Computed values

## RbF2 (space group I4/mmm)
r2SCAN results
remark: doubtful
mean distance from the Rb site to its 2 nearest neighbours: 2.716 Å